With BLYP, we obtain for the (110) surface plane of Br1 Cl1 Pb1 (space group Pnma) (7.8 Å slab) a calculated band gap of 3.3 eV.
With vdW-DF2, we obtain for P5 Sc4 Ta1 (space group Immm) a density of states within about 0.4 eV of the Fermi level of 0.334 states/eV per atom.
Calculations on Al substituting for Ge in a sheet of Ge1 Se1 (6.25% Al doping) with r2SCAN+rVV10 yield a net spin moment of the cell of 1 μB and a largest spin moment on one atom of 0.254 μB.
Calculations on the (110) surface of Sr2Sn3O8 (space group C2/m) (5.6 Å film) with DFT-HSE06 yield a surface energy of 1.0 J/m2.
With DFT-r2SCAN, we obtain for FeRh2Co (space group I-4m2) a density of states within about 0.2 eV of the Fermi level of 1.057 states/eV per atom, a mean Fermi velocity of 2.622 10⁵ m/s, a spin polarisation near the Fermi level of 5.72 % and a largest spin moment on one atom of 3.085 μB.
With DFT-PBEsol, we obtain for Bi1 Nb5 (space group Cmmm) a volume of 19 Å³/atom.
With DFT-PBEsol, we obtain for a thin film exposing the (110) face of Al1 Ca3 Mg2 (~11 Å thick) a work function of 3.1 eV.
Calculations on a neutral missing Pt atom in Pt1 Ru1 W2 (space group I4/mmm) (32 atoms per supercell) with r2SCAN+SOC yield a density of states within about 0.4 eV of the Fermi level of 0.537 states/eV per atom.
Calculations on the (110) surface of Ni8P (space group I4/mmm) (10.3 Å film) with DFT-PBEsol yield a magnetic moment of 0.3 μB/atom.
Calculations on neutral interstitial H in zeta-V<sub>2</sub>O<sub>5</sub> (42 atoms per supercell) with MGGAC yield a net spin moment of the cell of 0.962 μB and a largest spin moment on one atom of 0.845 μB.
With DFT-r2SCAN, we obtain for the (11-20) surface plane of H6 Mg2 Sr1 (space group P-31m) (10.2 Å slab) (remark: doubtful: the cells may differ in a second way, such as a distortion that only some of them made, so their differences needn't come from the stated change) an electron affinity of 2.3 eV.
Calculations on a 2D slab of Bi1 Sc1 Te3 with DFT-PBEsol (remark: doubtful) yield an electron affinity of 4.5 eV.
With DFT-r2SCAN, we obtain for Cu substituting for Mg in ordered Mg<sub>0.25</sub>Cd<sub>0.25</sub>Zn<sub>0.5</sub>Se (space group I-42m) (site fraction 1/5) a net spin moment of the cell of 1 μB and a largest spin moment on one atom of 0.321 μB.
Calculations on ordered Ba<sub>2.5</sub>Sr<sub>0.5</sub>Lu<sub>2</sub>O<sub>5</sub>Te (space group I4mm) with DFT-r2SCAN (remark: doubtful) yield a hole mass (harmonic mean over directions) of 0.718 m_e.
Calculations on the (11-20) surface of Nb2GaC (space group R-3m) (7.8 Å film) with DFT-r2SCAN yield a surface energy of 2.4 J/m2.
With r2SCAN+rVV10, we obtain for B1 Ge10 Sn1 (space group P1) (intermediate pair configuration) (remark: doubtful: it includes the strain energy of another functional's geometry) an interaction energy of the pair (negative for attraction) of 0.073 eV.